DFT results

1. L12 VPd$_3$, +4.5% [001] uniaxial strain, lateral dimensions fixed: DFT-r2SCAN (remark: doubtful: the cells may be in different spin or electronic states, so their differences needn't come from the stated change) density of states within about 0.2 eV of the Fermi level 1.129 states/eV per atom, mean Fermi velocity 2.427 10⁵ m/s, spin polarisation near the Fermi level 73.21 %, largest spin moment on one atom 1.754 μB, energy relative to the unstrained cell 18.76 meV/atom, uniaxial stress, positive in tension 9.693 GPa
2. Pd-Cu compound PdCu$_4$ (P4$_2$/m, no. 84), under biaxial strain of +1.2% in the (001) plane: DFT-r2SCAN calculated band gap 0.00 eV
3. Ru-Co-Cu compound RuCo$_5$Cu$_2$ (Immm, no. 71), +4.5% shear deformation between [001] and [100]: DFT-r2SCAN density of states within about 0.2 eV of the Fermi level 0.752 states/eV per atom, spin polarisation near the Fermi level -53.62 %, largest spin moment on one atom 1.970 μB, energy relative to the unstrained cell 8.385 meV/atom, shear stress 5.166 GPa
4. Zr-Fe-Zn compound Zr$_6$FeZn$_5$ (Immm, no. 71): SevenNet-l3i5 (machine-learned potential) lowest optical phonon at the zone centre (negative if imaginary) -46.55 cm⁻¹
5. cobalt nickel sulfide CoNi$_5$S$_8$ (F$\bar{4}$3m, no. 216): LAK density of states within about 0.4 eV of the Fermi level 0.516 states/eV per atom
6. V-Al compound V$_3$Al (Cmcm, no. 63): DFT (LDA) (remark: doubtful: the average over energy may be far from the value at the Fermi level itself, and can even change the other way) density of states within about 0.2 eV of the Fermi level 0.771 states/eV per atom
7. KLi₄Rb₃Te₄ (No. 107), -1.5% isotropic strain within the (001) plane: GLLB-SC mean electron mass 0.29 electron masses
8. barium lead titanium selenide BaPbTiSe$_4$ (P2$_1$/m, no. 11): SevenNet-0 (machine-learned potential) (remark: without LO-TO splitting) top optical phonon 329 cm⁻¹